Computed values

| formula | space group | case | theory | E_vac − EF [eV] |
|---|---|---|---|---|
| Gd2CCl | R-3m | (11-20) surface, 5.5 Å film | r2SCAN meta-GGA | 2.8 |
| AlTa₂ | - | (101)-cut slab, roughly 10 angstroms thick | GGA-PBEsol | 4.3 |
| InPd₂BaGe(100) slab | P4/nmm | film 4.5 angstroms in thickness | GGA-PBEsol | 3.2 |
| Ta₁₀Ge₇(112̄0) slab | P3̄1m | film 7.7 angstroms in thickness | HSE06 hybrid DFT | 4.1 |
| Ti₄SiC₂S(112̄0) slab | P6̄m2 | film 6.2 angstroms in thickness | r²SCAN+D3(BJ)-ATM | 3.3 |
| Hf5SnSb2 | I4/mcm | (101) surface, 10.0 Å film | vdW-DF-C09 | 3.7 |
| AlZn₂BaGe(100) slab | I4mm | film 13.3 angstroms in thickness | GGA-PBEsol | 3.4 |
| Ti5VRh6 | Immm | (010) surface, 10.3 Å film | r2SCAN meta-GGA | 4.1 |
| CuZr₄As(101) slab | P4/mcc | film 4.1 angstroms in thickness | N12 | 3.3 |
| Al₅Pd₆(001) slab | Immm | film 19.3 angstroms in thickness | DFT-LDA | 5.0 |
| TiCoGeSi | Pmn21 | (100) surface, 3.8 Å film | GGA-PBEsol | 4.7 |
| Y₆CSe₅(010) slab | C2/m | film 11.9 angstroms in thickness | DFT-LDA | 3.0 |